Within transition-state theory on r2SCAN+rVV10 with PBEsol's prefactor, Rh/Ru(10-10) (single adatom) (remark: this method missed its lab check on barriers; the slab's magnetism may be an artefact) is found to have an adatom hop rate per path along the easy diffusion direction at 25 °C of 15000 s⁻¹, an adatom hop rate per path along the easy diffusion direction at 100 °C of 820000 s⁻¹, an adatom hop rate per path along the easy diffusion direction at 250 °C of 7.9e+07 s⁻¹ and an adatom hop rate per path along the easy diffusion direction at 400 °C of 9.9e+08 s⁻¹. Within transition-state theory on PBEsol with r2SCAN+rVV10's prefactor, a single Ru adatom on the Cu_0.75Pt_0.25 top layer of Cu(100) (remark: not checked against measurements; the adatom is metastable, as it's lower once it enters or rearranges the surface; the added element's arrangement is assumed) is found to have an adatom hop rate per path along the easy diffusion direction at 25 °C of 0.00032 s⁻¹, an adatom hop rate per path along the easy diffusion direction at 100 °C of 0.55 s⁻¹, an adatom hop rate per path along the easy diffusion direction at 250 °C of 2700 s⁻¹ and an adatom hop rate per path along the easy diffusion direction at 400 °C of 290000 s⁻¹.